Simulation summary

MnAs2F12 in P-1 by HSE06 (remark: doubtful: it includes the strain energy of another functional's geometry) → heat of formation -2.34 eV/atom